Calculated properties

compound; symmetry; functional; remark; bulk modulus B [GPa]
Sn3SiGe2C2; Cmm2; PET-OMat-S (machine-learned potential); -; 71
cubic Ag3 Li4 Na1 S4; #215; PBE; -; 47
cubic As1 Li4 Mg4 P3; #215; PBEsol; -; 54
tetragonal Al2 Co1 Ni1; #123; PET-OMat-S (machine-learned potential); -; 163
trigonal Ge3 S1 Se1 Te1; #156; MACE-MPA-0 (machine-learned potential); -; 30
In4TeSeS2; Cm; SevenNet-l3i5+D3(BJ) (machine-learned potential); -; 27
tetragonal Fe1 Ni2; #139; MACE-MPA-0 (machine-learned potential); -; 187
TiSiO4; C2; PBEsol; -; 13
Sc4InN5; C2/m; PET-MAD-S 1.6+D3(BJ) (machine-learned potential); -; 196
orthorhombic Ga2 Li2 Se3 Te1; #42; PBEsol; -; 39
PtRu3Ni2Si3; Amm2; MACE-MPA-0 (machine-learned potential); -; 220
rhombohedral Ga1 In1 S1 Se1; #160; PET-OMAD-S+D3(BJ) (machine-learned potential); -; 36
rhombohedral Au1 Mn2 Ni1 Sb2; #160; PET-OMat-S (machine-learned potential); -; 89
orthorhombic S1 Si1 Te1; #24; PBE; -; 18
monoclinic Al3 In2 N8 Y3; #8; PET-OMAD-S (machine-learned potential); -; 162
GdFe2Ge2; I4/mmm; MACE-MPA-0 (machine-learned potential); doubtful: it relaxed to a cell whose proportions differ from the given one's by over 8%; 96